Computed values

At the LDA level, In₆Ga₄As₅P₃Sb₂ (Cm) (remark: doubtful: it includes the strain energy of another functional's geometry) shows a formation energy referenced to the R3m phases of In₃Ga₂P₄Sb and In₃Ga₂As₄Sb of 4.629 meV/atom.